We ran r²SCAN on Y4Ni2In5 (P2/m, #10) and found that its interband ε2 at 0.5 eV is 80, its interband ε2 at 0.75 eV is 44, its interband ε2 at 1 eV is 34, its interband ε2 at 1.25 eV is 27, its interband ε2 at 1.5 eV is 21 and its interband ε2 at 2 eV is 15. When SrAl2Ge2 (I4/mmm) is calculated with r²SCAN, the interband ε2 at 0.5 eV is 7.0, the interband ε2 at 0.75 eV is 3.5, the interband ε2 at 1 eV is 4.4, the interband ε2 at 1.25 eV is 6.0, the interband ε2 at 1.5 eV is 7.5 and the interband ε2 at 2 eV is 13. We ran r²SCAN on Ca2ScPt2 (C2/c, #15) and found that its interband ε2 at 3 eV is 6.7 and its interband ε2 at 5 eV is 5.7. We ran r²SCAN on RbNa6Hg4 (P-6m2, #187) and found that its interband ε2 at 3 eV is 1.8 and its interband ε2 at 5 eV is 2.1.